First-principles data

## tetragonal ZnAg₂SiTe₄ [I4̄], Si-on-Zn antisite defect (Si_Zn)
hybrid DFT (HSE06) results
trap level Et − Ev (+2/0): 0.61 eV
trap depth Ec − Et (+2/0): 0.95 eV

## Ba5Bi2P [C2/c], (001) surface, ending in Ba over BaBi
r2SCAN+rVV10 results
work function φ: 1.75 eV